| Crystal | Symmetry | System | Theory | Calculated E_g [eV] |
|---|---|---|---|---|
| Ti6C3N2 | C2/m | -3% biaxial strain in the (010) plane | TPSS | 0.00 |